We ran r2SCAN meta-GGA on LiVMoO6 [P-1] and found that its net magnetic moment is 0.00 μB/atom. We ran r2SCAN meta-GGA on VOsIrZn [F-43m] and found that its net magnetic moment is 0.00 μB/atom. We ran r2SCAN meta-GGA on Ti<sub>7</sub>Rh<sub>10</sub>Ga<sub>3</sub> [C2/m, No. 12] and found that its net magnetic moment is 0.00 μB/atom. When chalcopyrite-type AgFeS<sub>2</sub> is calculated with r2SCAN meta-GGA, the net magnetic moment is 0.00 μB/atom. We ran r2SCAN+rVV10 on Na<sub>2</sub>Zr<sub>3</sub>O<sub>2</sub>N<sub>2</sub> [P-3m1, No. 164] and found that its net magnetic moment is 0.00 μB/atom. When BaCu<sub>2</sub>Si [P6<sub>3</sub>/mmc, No. 194] is calculated with r2SCAN meta-GGA, the net magnetic moment is 0.00 μB/atom. When K<sub>3</sub>AuO<sub>2</sub> [R-3c, No. 167] is calculated with r2SCAN meta-GGA, the net magnetic moment is 0.00 μB/atom. We ran r2SCAN+rVV10 on LaSCl [P21/c] and found that its net magnetic moment is 0.00 μB/atom. We ran r2SCAN meta-GGA on Cu15Se8 [P21] and found that its net magnetic moment is 0.00 μB/atom. We ran r2SCAN+rVV10 on RbAu [Pm-3m] and found that its net magnetic moment is 0.00 μB/atom. We ran HSE06 hybrid DFT on La<sub>3</sub>TaO<sub>7</sub> [Pnma, No. 62] and found that its net magnetic moment is 0.00 μB/atom. When Hf<sub>3</sub>PdPtAuAl<sub>2</sub>Sb [P3m1, No. 156] is calculated with r2SCANh, the net magnetic moment is 0.00 μB/atom. We ran r2SCAN meta-GGA on TbCo2As2 [I4/mmm] (remark: 4f moments left out; the magnetic order is undecided) and found that its net magnetic moment is 0.35 μB/atom. When Pd25Ge9 [P-3] is calculated with r2SCAN meta-GGA, the net magnetic moment is 0.00 μB/atom. When MgNiTe [F-43m, No. 216] is calculated with r2SCAN+rVV10, the net magnetic moment is 0.00 μB/atom. We ran r2SCAN meta-GGA on Ca3IrN [Cmcm] and found that its net magnetic moment is 0.00 μB/atom. When Ta<sub>6</sub>Nb<sub>2</sub>C<sub>5</sub>As<sub>4</sub> [P2/m, No. 10] is calculated with r2SCAN meta-GGA, the net magnetic moment is 0.00 μB/atom. We ran r2SCAN+U on Bi<sub>4</sub>FeGa<sub>3</sub>O<sub>12</sub> [R3c, No. 161] (remark: the magnetic order is undecided) and found that its net magnetic moment is 0.00 μB/atom. We ran r2SCAN meta-GGA on Ag<sub>2</sub>SO<sub>2</sub> [P2<sub>1</sub>3, No. 198] and found that its net magnetic moment is 0.00 μB/atom. When Ba<sub>9</sub>Pd<sub>6</sub>O<sub>2</sub> [R3, No. 146] is calculated with r2SCAN meta-GGA, the net magnetic moment is 0.00 μB/atom. When LaScN2 [R-3m] is calculated with r2SCAN meta-GGA, the net magnetic moment is 0.00 μB/atom. We ran r2SCAN meta-GGA on Y4Ni3Si [Pmm2] and found that its net magnetic moment is 0.00 μB/atom. We ran r2SCAN meta-GGA on AlNbReO<sub>6</sub> [Cmmm, No. 65] and found that its net magnetic moment is 0.00 μB/atom. We ran HSE06 hybrid DFT on CaAgAsO<sub>4</sub> [Cmcm, No. 63] and found that its net magnetic moment is 0.00 μB/atom. When Ti31N38 [P-4m2] is calculated with r2SCAN meta-GGA, the net magnetic moment is 0.00 μB/atom. We ran r2SCAN+rVV10 on Re<sub>17</sub>OsGeAs<sub>41</sub> [Cm, No. 8] and found that its net magnetic moment is 0.00 μB/atom. When K<sub>4</sub>ZnAs<sub>2</sub> [R-3m, No. 166] is calculated with HSE06+D3, the net magnetic moment is 0.00 μB/atom. When MgPtMoO<sub>6</sub> [P312, No. 149] is calculated with r2SCAN meta-GGA, the net magnetic moment is 0.00 μB/atom. We ran r2SCAN meta-GGA on Zr2NiAl3 [R-3m] and found that its net magnetic moment is 0.00 μB/atom. We ran r2SCAN+rVV10 on Ag2HgSiTe3Se [Cm] and found that its net magnetic moment is 0.00 μB/atom. We ran r2SCAN+rVV10 on post-aragonite SrCO<sub>3</sub> and found that its net magnetic moment is 0.00 μB/atom. When BaCo<sub>10</sub>As<sub>6</sub> [Pnma, No. 62] is calculated with r2SCAN meta-GGA, the net magnetic moment is 0.00 μB/atom.